Simulation summary

MACE-MPA-0 (machine-learned potential) gives Cd3HgSSe3 (Amm2) a Voigt–Reuss–Hill shear modulus of 13.21 GPa, a Hill-averaged Young's modulus of 35.72 GPa, a ν_VRH of 0.353, an isotropic aggregate VP of 3.194 km s⁻¹, an isotropic aggregate VS of 1.524 km s⁻¹ and an elastic Debye temperature θD of 165.2 K. TPSSh gives AlGaB₂N₄ (Cm) a calculated minimum direct energy gap of 4.878 eV. r²SCAN predicts that In4P3Sb (I-42m) has a lattice constant a of 6.070 Å, a cell parameter along the c axis of 12.10 Å, a density of 5.018 g/cc and a mean distance to the closest neighbouring atom of 2.594 Å. BEEF-vdW gives Sn₄Se₃S (Cm) a mean atomic volume of 36.0 A^3/atom.